First-principles data

According to DFT-r2SCAN, HfTa2N4 (space group Cmcm) has an absorptive part of the interband relative permittivity at 0.5 eV of 27, an absorptive part of the interband relative permittivity at 0.75 eV of 15, an absorptive part of the interband relative permittivity at 1 eV of 13, an absorptive part of the interband relative permittivity at 1.25 eV of 14, an absorptive part of the interband relative permittivity at 1.5 eV of 14 and an absorptive part of the interband relative permittivity at 2 eV of 7.1.
At the DFT-r2SCAN level, AuGeSiP3 (space group Cm) shows an absorptive part of the interband relative permittivity at 3 eV of 19 and an absorptive part of the interband relative permittivity at 5 eV of 10.
According to DFT-r2SCAN, Sc4PtAu3 (space group Pmmm) has an absorptive part of the interband relative permittivity at 3 eV of 5.7 and an absorptive part of the interband relative permittivity at 5 eV of 9.5.
According to DFT-r2SCAN, Ba2Zn5Ge (space group Cmcm) has an absorptive part of the interband relative permittivity at 3 eV of 13 and an absorptive part of the interband relative permittivity at 5 eV of 4.8.
At the DFT-r2SCAN level, orthorhombic Ba3Ag9Au2 (space group Immm, No. 71) shows an absorptive part of the interband relative permittivity at 3 eV of 4.6 and an absorptive part of the interband relative permittivity at 5 eV of 4.5.
According to DFT-r2SCAN, tetragonal YScZr2Sb2 (space group I4mm, No. 107) has an absorptive part of the interband relative permittivity at 3 eV of 12 and an absorptive part of the interband relative permittivity at 5 eV of 9.4.
At the DFT-r2SCAN level, Zr8C4O3 (space group C2/m) shows an absorptive part of the interband relative permittivity at 0.5 eV of 83, an absorptive part of the interband relative permittivity at 0.75 eV of 39, an absorptive part of the interband relative permittivity at 1 eV of 30, an absorptive part of the interband relative permittivity at 1.25 eV of 26, an absorptive part of the interband relative permittivity at 1.5 eV of 23 and an absorptive part of the interband relative permittivity at 2 eV of 18.
According to DFT-r2SCAN, orthorhombic La2YMg3Ir2Pt (space group Amm2, No. 38) has an absorptive part of the interband relative permittivity at 0.5 eV of 72, an absorptive part of the interband relative permittivity at 0.75 eV of 59, an absorptive part of the interband relative permittivity at 1 eV of 45, an absorptive part of the interband relative permittivity at 1.25 eV of 33, an absorptive part of the interband relative permittivity at 1.5 eV of 25 and an absorptive part of the interband relative permittivity at 2 eV of 19.
At the DFT-r2SCAN level, Pd8Al2Sn (space group C2/m) shows an absorptive part of the interband relative permittivity at 3 eV of 9.3 and an absorptive part of the interband relative permittivity at 5 eV of 5.7.
According to r²SCAN+rVV10, rhombohedral Ba3CaY3Te8 (space group R-3m, No. 166) has an absorptive part of the interband relative permittivity at 3 eV of 7.7 and an absorptive part of the interband relative permittivity at 5 eV of 7.9.
At the DFT-r2SCAN level, orthorhombic Sc3IrGa2AlGe2 (space group Amm2, No. 38) shows an absorptive part of the interband relative permittivity at 3 eV of 20 and an absorptive part of the interband relative permittivity at 5 eV of 10.
At the DFT-r2SCAN level, LiY4Se5 (space group I4/m) shows an absorptive part of the interband relative permittivity at 3 eV of 0.85 and an absorptive part of the interband relative permittivity at 5 eV of 7.2.